DFT results

[DFT (PBEsol)] AlCuZr [#74] (remark: doubtful: two programs disagree under PBEsol): density of electronic states g(E) within roughly 0.2 eV on either side of the Fermi level = 0.946 states/eV per atom, largest on-site spin moment = 0.384 μB
[HSE06 hybrid DFT] MgAg5 [P-62m]: density of electronic states g(E) within roughly 0.2 eV on either side of the Fermi level = 0.234 states/eV per atom